Simulation summary

clean amorphous InGaZnO$_{4}$, Cl atom (bonded to Zr, and to Zn of the surface) of intact adsorbed ZrCl4, θ = 0.86 nm⁻² | r2SCAN on r2SCAN+rVV10 geometries (remark: one small patch, and a learned potential made the glass) | ground-state QTAIM charge of Cl -0.63 e | net Bader charge of the core-ionized chlorine atom, core-hole charge included 0.05 e | ΔN$_{Bader}$ of the adsorbate (core-hole state minus ground state, overestimates charge transfer) 0.26